When the reaction [C4H12NSi]* + Mo(PhEt)2 → [C4H12NSi]Mo(PhEt)* + PhEt (Mo(PhEt)2 = bis(ethylbenzene)molybdenum) at a full inhibitor layer of bis(dimethylamino)dimethylsilane (bound by SiMe2(NMe2)2 + H* → SiC4H12N* + C2H7N; 2.1 per nm²) on amorphous SiO₂ film surface with an areal OH density of 4.1/nm² (1.45 nm² cell, gas at 10 Pa) is calculated with transition-state theory on optB88-vdW//r²SCAN+rVV10 (remark: not checked against measurements; from a constrained structure, not a true saddle; one patch of a glass that a learned potential made; the slab has a lower form; with estimated vibrations), the log₁₀ of the net reaction rate per surface site (s⁻¹) at 150 °C, side reactions ignored is -17.3, the log₁₀ of the net reaction rate per surface site (s⁻¹) at 250 °C, side reactions ignored is -13.8 and the log₁₀ of the net reaction rate per surface site (s⁻¹) at 350 °C, side reactions ignored is -11.4. We ran HISS + transition-state theory with a kT/h prefactor on an O vacancy near the interface of HfO₂/SiO₂ on Si(001) (1.1 Å into the amorphous SiO2 from interface 1, the upper (001) face of Si against SiO2, total charge 0, reaction: Si-Si + HF → Si-F + H-Si) (remark: one path at one site in one model; may include a change elsewhere in the stack; not checked against measurements) and found that its log10(k_forward [s⁻¹]), ZPE included, at 125 °C is 2.8, its log10(k_forward [s⁻¹]), ZPE included, at 400 °C is 7.2, its zero-point-corrected log10 of the reverse reaction rate in s⁻¹ at 125 °C is -36.9 and its zero-point-corrected log10 of the reverse reaction rate in s⁻¹ at 400 °C is -16.3. We ran ωB97M-V//PBE0-D3(BJ) on the gas-phase reaction SbH2(OMe) → SbH3 + HCHO (remark: not checked against measurements) and found that its 298 K reaction enthalpy is 86.7 kJ mol⁻¹, its reaction Gibbs energy, Δ_rG, at T = 298 K and p = 1 bar is 44 kJ mol⁻¹, its reaction Gibbs energy, Δ_rG, at T = 500 K and p = 1 bar is 15 kJ mol⁻¹ and its reaction Gibbs energy, Δ_rG, at T = 700 K and p = 1 bar is -13 kJ mol⁻¹. When the aqueous cleavage of the Si-C bond of Si(OH)3-CH2SiH3 (a cluster model of SiC or SiCO) by HF (no further explicit waters, etchant at 1 mol/L, associative path) is calculated with LC-ωPBE-D3(BJ)/SMD//B3LYP-D4 (remark: this method missed its lab check), the Gibbs energy of activation at 25 °C taken as the largest increase from the reactants or any preceding minimum is 157.7 kJ mol⁻¹ and the log10 of the per-bond transition state theory rate in s⁻¹ at 25 °C in 1 M etchant is -14.8. We ran transition-state theory on HSE06-D3(BJ)//r²SCAN+rVV10 on the reaction C2H5O* → C2H4 + O* + H* at a full inhibitor layer of ethanol (bound by EtOH + OH* → C2H5O* + H2O; 4.1 per nm²) on amorphous TiO₂ film surface with an areal OH density of 4.1/nm² (1.46 nm² cell) (remark: r2SCAN+rVV10 missed its lab check on layers' densities and losses; one patch of a glass that a learned potential made) and found that its forward Arrhenius activation energy at 250 °C is 1.47 eV, its log10 k_fwd (k_fwd in s⁻¹) at 250 °C is -1.9, its log10(k_−1/s⁻¹) for the reverse step at 250 °C is -0.8, its Arrhenius-form activation energy for release of the gaseous product from the surface at 250 °C is 0.41 eV and its log10 k_des (k_des in s⁻¹) for the gaseous product at 250 °C is 11.0. When gaseous W(PF3)2 (name: bis(trifluorophosphine)tungsten) is calculated with ωB97M-V//ωB97X-D3(BJ), the W(5d) character of the attached electron's orbital at the anion's equilibrium geometry is 82 %, the P(3p) character of the attached electron's orbital at the anion's equilibrium geometry is 11 %, the F(2p) character of the attached electron's orbital at the anion's equilibrium geometry is 4 % and the r_rms of the extra electron's orbital in the relaxed anion is 1.6 Å. When interstitial Fe next to interstitial H in diamond cubic Si (space group Fd-3m) (charge 0, spin 3/2, about Cs symmetry, nucleus: Si with 4 Si at 2.36 to 2.39 Å, 2.94 Å from the atom with the most spin) is calculated with HSE (remark: the isotropic part lacks core polarization), the smallest-magnitude principal value of the ²⁹Si hyperfine tensor is -9.12 MHz, the ²⁹Si hyperfine parameter A_2 (principal values ordered by magnitude) is -10.3 MHz and the ²⁹Si principal hyperfine coupling constant of largest magnitude is -12.0 MHz. When the gas-phase dissociative ionization e⁻ + MoO2Cl2(py) → MoO2Cl2 + pyridine⁺ + 2 e⁻ (py: pyridine) is calculated with ωB97M-V//ωB97X-D3(BJ) (remark: not checked against measurements), the thermochemical threshold at 0 K is 9.90 eV. We ran DD-PBE0 on HSE06 geometries on a La-for-Hf substitution in hafnium zirconate (HfZrO₄) (space group Pc, No. 7) (polar orthorhombic phase, Hf and Zr in alternate (001) planes, charge +1, spin 1, about C1 symmetry, nucleus: Hf with 7 O at 2.01 to 2.24 Å, 2.2 Å from the atom with the most spin) (remark: a lower, rearranged state exists; the defect's images may have set the spin's place; the isotropic part lacks core polarization) and found that its ¹⁷⁷Hf isotropic hyperfine parameter a_iso is -10.9 MHz and its axial part (A∥ − A_iso)/2 of the ¹⁷⁷Hf hyperfine tensor is -0.37 MHz. We ran r²SCAN-D4//ωB97X-D3(BJ) on the metathesis reaction CuCl + Al(C₂H₅)₃ → Cu(C₂H₅) + Al(C₂H₅)₂Cl in the gas phase (remark: not checked against measurements) and found that its singlet TS enthalpy at 298 K with respect to the isolated reactants (step 2 of 2) is -158.5 kJ mol⁻¹. We ran r²SCAN with semicore states on a Zn atom (bonded to 4 O at 1.90 to 2.13 Å) in InGaZnO₄ (amorphous, low density, 5.24 g/cm³) (defect-free, quenched sample 6) (remark: such values missed their lab check; a learned potential made the glass) and found that its ⁶⁷Zn quadrupole coupling constant (C_Q) is 27.4 MHz. When C trapped at a vacancy in Ti (space group P63/mmc) (vacancies in equilibrium, under 1 bar each of CH4 and H2, if no compound forms) is calculated with r²SCAN (remark: not checked against measurements; a site further from the vacancy may bind it more), the base-10 logarithm of the solid solubility of carbon at 100 °C in atoms per matrix atom is -12.2 and the base-10 logarithm of the solid solubility of carbon at 400 °C in atoms per matrix atom is -4.1. We ran r²SCAN+rVV10 on rescaled r²SCAN geometries on Cl in an interstitial position in nickel monoaluminide (NiAl) (space group Pm-3m, No. 221) (under 1 bar each of HCl and H2, if no compound forms) (remark: not checked against measurements; the small cell strains the interstitial, raising its energy) and found that its log₁₀ c_eq (dissolved Cl atoms per host atom, T = 100 °C) is -93.9, its log₁₀ c_eq (dissolved Cl atoms per host atom, T = 400 °C) is -54.1 and its log₁₀ c_eq (dissolved Cl atoms per host atom, T = 800 °C) is -35.6. We ran CCSD(T)//PBE0-D3(BJ) on the gas-phase reaction CH3CN → CH2CN + H and found that its ΔH_r(T = 298 K) is 402.6 kJ mol⁻¹. We ran HSE06//r²SCAN+rVV10 on the removal of one surface atom as GeBr(g) on germanium (100) surface, initially bare with p(2×2) buckled dimers, after adsorption of 0.8 × 10¹⁴ HBr molecules/cm² (1.28 nm² cell) (remark: not checked against measurements; an upper bound) and found that its energy cost of removal at the easiest site found, with any ligands abstracted from the surface is 4.65 eV. We ran r²SCAN+rVV10 on hexafluorobutadiene adsorbed on β-Si3N4(0001) with 6.0 F and 6.0 NH per nm² (coverage 0.67 per nm², intact) and found that its total Bader charge summed over the adsorbate atoms, net of nuclear charge is 0.00 e and its adsorbate-induced shift of the vacuum level is -0.14 eV.